WC run on thallium iodide TlI, atomically thin sheet finished: me* = 0.28 mₑ
HSE06@PBE run on Al₃As₂Sb [No. 156] finished: calculated E_gap = 1.34 eV
DFT-PBEsol run on O3-NaRhO₂, -0.75% biaxial strain in the (0001) plane finished: lowest optical phonon frequency at Γ (imaginary shown as negative) = 176.9 1/cm, mean clamped-ion dielectric constant = 6.668, n∞ (orientational average) = 2.582
DFT-r2SCAN run on iridium platinum nickel silicide IrPt₂NiSi₄ [No. 6], -3% biaxial strain in the (100) plane finished: N(E) within ~0.2 eV of EF = 0.223 states/eV per atom
CHGNet 0.3.0 (machine-learned potential) run on niobium tin sulfide NbSn₃S₈, atomically thin sheet, -0.5% biaxial strain in its plane finished: E_strained − E_unstrained = 0.273 meV atom⁻¹, mean in-plane 2D stress (positive = tensile) = -0.251 N/m
r²SCAN+D3(BJ)-ATM run on niningerite (MgS) finished: low-frequency dielectric constant = 13.7; vs lab value: static permittivity = 11 (rock salt)
PBE+D3 run on B2PN [P-4m2] finished: calculated E_gap = 0.53 eV
CHGNet 0.3.0 (machine-learned potential) run on SrInCrO4 [I4mm] (remark: not the ground state; without LO-TO splitting) finished: highest phonon wavenumber at q = 0 (without LO–TO splitting) = 621 1/cm
PBE+U run on Hg3V5O14 [P31m] finished: net magnetic moment μ = 0.02 μ_B/atom
DFT-r2SCAN run on tantalum chromium nitride TaCrN₂ [No. 44] finished: atomic volume = 9.5 Å^3/atom
DFT-PBEsol run on indium gallium oxide InGaO₃ [No. 8], +1.5% uniaxial strain along [010] finished: lattice parameter a = 12.41 Å, b-axis lattice constant = 3.278 Å, lattice constant c = 6.026 Å, ρ = 6.379 g/cc, mean nearest-neighbour (NN) spacing = 1.943 Å, shortest center-to-vertex distance in the O coordination polyhedron = 1.850 Å
PW91 run on ordered SrZr₀.₅Hf₀.₅O₃ [No. 99] finished: me* = 0.57 mₑ
DFT-PBE run on ordered In₀.₅Al₀.₅Bi [No. 166], on the lattice of InAlSb2 finished: calculated E_gap = 0.00 eV
DFT-PBE run on pyrochlore AgSbO₃ finished: B0 = 123 GPa
DFT-PBE run on rock-salt BaO [Fm-3m] finished: atomic volume = 21.6 Å^3/atom
DFT-PBE run on scandium tantalum oxide ScTaO₄ [No. 115] (remark: without LO-TO splitting) finished: highest phonon wavenumber at q = 0 (without LO–TO splitting) = 665 1/cm